| Formula | Space group | Method | Lowest optical-branch frequency at the BZ center (negative for an imaginary mode) [cm^-1] |
|---|---|---|---|
| Ge₃S₅Se | P3m1 | PET-OMat-S+D3(BJ) (machine-learned potential) | 20.11 |